Q: What does HISS give for NiAuIn2 (P-3m1)?
A: The density of states within about 0.2 eV of the Fermi level is 0.310 states/eV per atom and the mean Fermi velocity is 11.88 10⁵ m/s.

Task: estimate the OFR2 result for a neutral H interstitial in Sr2CuSi (R3m) (28-atom cell).
Answer: density of states within about 0.4 eV of the Fermi level 0.603 states/eV per atom

Q: What does HISS give for a (11-20) slab of LiSrP (No. 187) (thickness t = 8.5 Å)?
A: The electron affinity is 2.10 eV.

Q: What does DFT-PBEsol give for Cs4TlBi3 (No. 25)?
A: The density of states within about 0.4 eV of the Fermi level is 0.462 states/eV per atom.

Q: What does hybrid DFT (HSE06) give for a P atom occupying a S lattice site (site 3 of 3) in CdHg2S3 (No. 9) (sublattice concentration 1/18) (remark: doubtful: it includes the strain energy of another functional's geometry)?
A: The substitution energy is 2.13 eV.

Q: What does PBEsol+SOC give for Co6Ni7Cu (No. 156)?
A: The density of states within about 0.4 eV of the Fermi level is 1.176 states/eV per atom, the largest spin moment on one atom is 1.690 μB and the largest orbital moment on one atom, in size is 0.072 μB.

Q: What does DFT (LDA) give for NaAlSi (No. 129)?
A: The density of states within about 0.2 eV of the Fermi level is 0.145 states/eV per atom.

Task: estimate the AM05 result for a La atom occupying a Ca lattice site in Ca2NI (No. 194) (sublattice concentration 1/16) (remark: doubtful).
Answer: net spin moment of the cell 0.327 μB and largest spin moment on one atom 0.070 μB

Task: estimate the DFT (r2SCAN) result for a neutral vanadium self-interstitial in TlGeVCl6 (No. 149) (supercell of 27 atoms).
Answer: largest shift of a host atom 3.941 Å

Task: estimate the DFT-PBEsol result for neutral antisite Zn on the Pd sublattice in MgLaPd2Zn (No. 119) (pure-element reservoirs, 25-atom supercell).
Answer: defect formation energy 0.97 eV

Q: What does optB86b-vdW+U give for a neutral O vacancy in MnPd2O6 (No. 162) (supercell of 27 atoms)?
A: The net spin moment of the cell is 8.997 μB and the largest spin moment on one atom is 3.243 μB.

Task: estimate the optB88-vdW result for a neutral Te vacancy (next to 2 Cd and 2 Mg) in Mg2Cd2HgTe5 (No. 5) (pure-element reservoirs, 30-atom supercell) (remark: doubtful: it includes the strain energy of another functional's geometry).
Answer: defect formation energy 2.35 eV